Simulation summary

compound	symmetry	case	theory	remark	result
tetragonal Sr3AlO4F	I4/mcm	(100)-oriented surface, terminated by Sr over 2 O	r2SCAN meta-GGA	The ionisation energy lies outside the usual range, so it may be wrong; The electron affinity lies outside the usual range, so it may be wrong	average surface stress (f_xx + f_yy)/2 (positive in tension) 0.8 N/m
tetragonal CsBrF	I4/mmm	(110)-oriented surface, terminated by CsBrF over CsBrF, from the bulk band edges	r²SCAN+rVV10	-	ionization potential 6.0 eV
tetragonal Ca2Au3GaAl4	P-4m2	(112)-oriented surface, terminated by AuAl over Ca2AuGaAl2	r2SCAN meta-GGA	-	work function Φ 4.0 eV
orthorhombic MgZnRhO4	Imma	(110)-oriented surface, terminated by Zn over MgRhO4 and, on the other side, terminated by MgRhO4 over Zn	r2SCAN meta-GGA	-	average surface energy 1.46 J/m²; mean tensile surface stress τ (in-plane average) 0.0 N/m
monoclinic Sb4Se3S3	P21/m	v(Se) center, Wyckoff 2e, x = 0.82, y = 0.25, z = 0.71	r²SCAN+rVV10 with HSE06 band edges	further charges may be stable	trap level E_t − E_v (2+/0) 1.02 eV; trap depth E_c − E_t (2+/0) 0.51 eV
orthorhombic CaYCuTeSe2	Cmcm	v(Se) center	r²SCAN+rVV10 with HSE06 band edges	further charges may be stable	trap level E_t − E_v (2+/+) 0.43 eV; trap depth E_c − E_t (2+/+) 1.04 eV; trap level E_t − E_v (+/0) 0.55 eV; trap depth E_c − E_t (+/0) 0.91 eV
diamond cubic Si	Fd-3m	Au on Si's site next to interstitial vanadium (V, which isn't a vacancy)	r2SCAN meta-GGA	-	pair binding energy (Au(Si)[0] + V(i)[2+] → (Au(Si)–V(i))[2+], isolated defects minus complex) 1.03 eV; pair binding energy (Au(Si)[0] + V(i)[+] → (Au(Si)–V(i))[+], isolated defects minus complex) 1.36 eV; pair binding energy (Au(Si)[-] + V(i)[+] → (Au(Si)–V(i))[0], isolated defects minus complex) 1.75 eV; pair binding energy (Au(Si)[-] + V(i)[0] → (Au(Si)–V(i))[-], isolated defects minus complex) 1.72 eV
Ti6O	P-31c	(0001) surface, ending in half a plane of O over 3 Ti	r2SCAN meta-GGA	-	work function Φ 4.3 eV